Computed values

r²SCAN+U predicts that CuMg5O6 (C2/m) has a formation energy of -2.65 eV/atom. r²SCAN+D4 predicts that YHf (P4/nmm) has a bulk elastic modulus of 61 GPa. HSE06 gives CaTi2O2N2 (R-3m) a computed direct band gap of 2.67 eV. r²SCAN with independent particles and PBE0's gap, at long wavelengths predicts that Ra2LuTaO6 (Fm-3m) (gap: own, wavelength: 266, thickness: 500) has a static refractive index in the independent-particle approximation of 1.99 and an independent-particle birefringence Δn in the long-wavelength limit of 0.000.